DFT-LDA gives a substitutional Ag impurity at the Au site (Ag_Au) in Au2Pd9Zr (P4/mmm, No. 123) (substitution level 1/4) an average DOS within approximately ±0.4 eV of the Fermi level of 0.862 states/eV per atom.
r2SCAN meta-GGA gives Al substituting for Zn in YRuZn2 (I4/mmm) (1 in 16) an average DOS within approximately ±0.4 eV of the Fermi level of 0.371 states/eV per atom.